Computed values

compound & symmetry & case & functional & remark & result \\
\hline
ScRh$_{6}$As$_{4}$ & P-6m2 & neutral rhodium vacancy (4-fold site), 33-site supercell & TPSS & - & mean density of states in a window of roughly ±0.4 eV centred on E$_{F}$ 0.520 states/eV per atom \\
Chevrel phase CaMo$_{6}$S$_{8}$ & - & sulfur-site chlorine (next to 1 Ca and 3 Mo), substitution level 1/16 & hybrid DFT (HSE06) & - & mean density of states in a window of roughly ±0.4 eV centred on E$_{F}$ 0.371 states/eV per atom \\
gillardite (H$_{6}$Cu$_{3}$NiO$_{6}$Cl$_{2}$) & - & neutral nickel self-interstitial, 36-site supercell & DFT (r2SCAN) & - & mean density of states in a window of roughly ±0.4 eV centred on E$_{F}$ 0.116 states/eV per atom; spin polarisation near the Fermi level -99.78 %; total spin magnetic moment of the cell 10 μ_B; largest local spin magnetic moment μ$_{spin}$ 1.695 μ_B \\
YScCu & I4mm & neutral scandium vacancy, 27-site supercell & DFT (r2SCAN) & - & mean density of states in a window of roughly ±0.4 eV centred on E$_{F}$ 1.007 states/eV per atom \\
Pb$_{2}$TiNbO$_{6}$ & P4/mmm & titanium-site hafnium, substitution level 1/4 & TM & - & mean density of states in a window of roughly ±0.4 eV centred on E$_{F}$ 0.300 states/eV per atom \\
Zr6FeZn & C2/m & neutral Zr vacancy (12-fold site), 32-atom cell & DFT (r2SCAN) & - & mean density of states in a window of roughly ±0.4 eV centred on E$_{F}$ 1.015 states/eV per atom; spin polarisation near the Fermi level -3.76 %; total spin magnetic moment of the cell 4.442 μ_B; largest local spin magnetic moment μ$_{spin}$ 2.200 μ_B \\
HfTaVC$_{2}$ & R3m & neutral hafnium vacancy, 35-site supercell & DFT (LDA) & - & mean density of states in a window of roughly ±0.4 eV centred on E$_{F}$ 0.491 states/eV per atom \\
RuRhPt$_{2}$Co$_{2}$Al$_{6}$ & I4mm & - & WC & - & mean density of states in a window of roughly ±0.4 eV centred on E$_{F}$ 0.363 states/eV per atom; spin polarisation near the Fermi level 4.43 %; largest local spin magnetic moment μ$_{spin}$ 0.387 μ_B \\
TiNbAl$_{2}$ & P4/mmm & - & hybrid DFT (HSE06) & - & mean density of states in a window of roughly ±0.4 eV centred on E$_{F}$ 0.476 states/eV per atom \\
Mg$_{3}$RhAg$_{2}$ & P-3m1 & - & BLYP & - & mean density of states in a window of roughly ±0.4 eV centred on E$_{F}$ 0.332 states/eV per atom \\
SrTa$_{3}$O$_{6}$ & R3m & tantalum-site tungsten, substitution level 1/15 & DFT (r2SCAN) & - & mean density of states in a window of roughly ±0.4 eV centred on E$_{F}$ 0.368 states/eV per atom \\
TiNbMo$_{6}$ & Amm2 & neutral antisite titanium on the niobium sublattice, 32-site supercell & HISS & - & mean density of states in a window of roughly ±0.4 eV centred on E$_{F}$ 0.581 states/eV per atom \\
IrGa$_{2}$ & P-62m & neutral gallium vacancy (13-fold site), 27-site supercell & DFT-PBEsol & - & mean density of states in a window of roughly ±0.4 eV centred on E$_{F}$ 0.336 states/eV per atom \\
Hf$_{2}$Ni$_{3}$CuAl$_{2}$ & P3m1 & - & vdW-DF2 & - & mean density of states in a window of roughly ±0.4 eV centred on E$_{F}$ 0.599 states/eV per atom \\
YRh$_{2}$Sn & P4/mmm & - & hybrid DFT (HSE06) & - & mean density of states in a window of roughly ±0.4 eV centred on E$_{F}$ 0.479 states/eV per atom \\
Hf6Ir5Rh & P-1 & - & DFT (r2SCAN) & - & mean density of states in a window of roughly ±0.4 eV centred on E$_{F}$ 0.441 states/eV per atom \\
Pd$_{8}$InSn$_{2}$ & Immm & - & DFT-PBEsol & - & mean density of states in a window of roughly ±0.4 eV centred on E$_{F}$ 0.347 states/eV per atom; modulus of rigidity (Hill average) 48.36 GPa; E$_{VRH}$ 131.6 GPa; Poisson's ratio (Hill) 0.361; polycrystalline longitudinal sound velocity 4.486 km/s; transverse elastic wave velocity in the polycrystal 2.093 km/s \\
PtNi2CuAl4 & Pmmm & - & HSE12s & - & mean density of states in a window of roughly ±0.4 eV centred on E$_{F}$ 0.241 states/eV per atom \\
Ta$_{2}$W$_{2}$Mo$_{3}$P$_{7}$ & P3m1 & - & DFT-PBEsol & - & mean density of states in a window of roughly ±0.4 eV centred on E$_{F}$ 0.358 states/eV per atom \\
AuIn2Sn2Sb & R-3m & - & hybrid DFT (HSE06) & doubtful & mean density of states in a window of roughly ±0.4 eV centred on E$_{F}$ 0.442 states/eV per atom \\
Fe7Ga3 & P-1 & Sn substituting for Ga (next to 12 Fe), 1 in 9 & hybrid DFT (HSE06) & - & mean density of states in a window of roughly ±0.4 eV centred on E$_{F}$ 0.350 states/eV per atom; spin polarisation near the Fermi level -30.81 %; total spin magnetic moment of the cell 56.35 μ_B; largest local spin magnetic moment μ$_{spin}$ 2.926 μ_B \\
Hf6CuZn5 & C2/m & Au substituting for Zn (site 1 of 3), 1 in 10 & optB88-vdW & - & mean density of states in a window of roughly ±0.4 eV centred on E$_{F}$ 0.675 states/eV per atom \\
Sc$_{6}$Zn$_{5}$Sn & Cmmm & - & r2SCAN+rVV10 & - & mean density of states in a window of roughly ±0.4 eV centred on E$_{F}$ 0.645 states/eV per atom \\
Ag$_{2}$Sn & C2/m & tin-site silicon, substitution level 1/12 & DFT (r2SCAN) & - & mean density of states in a window of roughly ±0.4 eV centred on E$_{F}$ 0.314 states/eV per atom \\